{"compound": "ClO₃Sn₂Y", "space_group": "P4/nmm", "method": "HSE06", "computed band gap Eg [eV]": 2.44}
{"compound": "GeS2", "space_group": "P42/nmc", "method": "HSE06", "computed band gap Eg [eV]": 2.26, "experimental value": "GeS2 (phase not stated): band gap 3.4 eV"}
{"compound": "AgAs₇BiCu₂₃S₃₂", "space_group": "P4̄2m", "method": "r²SCANh", "computed band gap Eg [eV]": 0.29}
{"compound": "Mg₂NP₂ThTl", "space_group": "P4/nmm", "method": "r²SCAN+rVV10", "computed band gap Eg [eV]": 0.68}
{"compound": "BBrS", "space_group": "Pca2₁", "method": "HSE06+D3", "computed band gap Eg [eV]": 4.09}
{"compound": "Be12CON6", "space_group": "R-3", "method": "HSE06", "computed band gap Eg [eV]": 5.31}
{"compound": "Ba2Ge", "space_group": "Pnma", "method": "r2SCAN", "computed band gap Eg [eV]": 0.19}
{"compound": "GdIn₇Se₁₉Te", "space_group": "P1", "method": "HSE06", "computed band gap Eg [eV]": 1.87}
{"compound": "Al₁₂GeN₁₈Y₅", "space_group": "Pm", "system": "spin polarization neglected", "method": "r²SCANh", "computed band gap Eg [eV]": 2.39}
{"compound": "O₄PtZn₂", "space_group": "P4₁22", "method": "HSE06", "computed band gap Eg [eV]": 3.54}
{"compound": "monoclinic As2Se3", "space_group": "P21/c", "method": "HSE06", "computed band gap Eg [eV]": 2.00, "experimental value": "optical gap 2.0 eV (monoclinic, single crystal, 10 K, direct-transition fit to absorption edge)"}
{"compound": "Hf₉O₂₁TaTl", "space_group": "P1̄", "method": "HSE06", "computed band gap Eg [eV]": 3.42}
{"compound": "AuRb", "space_group": "P6₃/mmc", "method": "HSE06", "computed band gap Eg [eV]": 3.23}
{"compound": "As₂FeGaO₈", "space_group": "C2", "method": "r²SCAN+U", "computed band gap Eg [eV]": 3.28}
{"compound": "Mo₂O₉Zn₃", "space_group": "P2₁/m", "method": "HSE06", "computed band gap Eg [eV]": 4.80}
{"compound": "BeCN₂", "space_group": "Pbcm", "method": "HSE06", "computed band gap Eg [eV]": 2.63}
{"compound": "ordered Ba₀.₅Ca₅.₅Si₂Se₅", "space_group": "P2₁/m", "method": "HSE06", "computed band gap Eg [eV]": 1.21}
{"compound": "Hf₇O₁₅Sr", "space_group": "P1̄", "method": "HSE06", "computed band gap Eg [eV]": 5.89}
{"compound": "Ag₂BeSnTe₄", "space_group": "I4̄2m", "system": "start: HSE06", "method": "GW (G0W0@HSE06)", "computed band gap Eg [eV]": 0.48}
{"compound": "ScInP2", "space_group": "P3m1", "method": "HSE06", "computed band gap Eg [eV]": 1.25}
{"compound": "MnO₄Sr", "space_group": "P2₁/c", "method": "HSE06", "computed band gap Eg [eV]": 1.75}
{"compound": "SrGa2SeS3", "space_group": "Fddd", "method": "HSE06", "computed band gap Eg [eV]": 3.61}
{"compound": "ordered In₀.₈₇₅Al₀.₁₂₅As", "space_group": "C2", "method": "HSE06", "computed band gap Eg [eV]": 0.71}
{"compound": "IO₁₂Sr₅V₃", "space_group": "P6₃/m", "method": "r2SCAN", "computed band gap Eg [eV]": 2.83}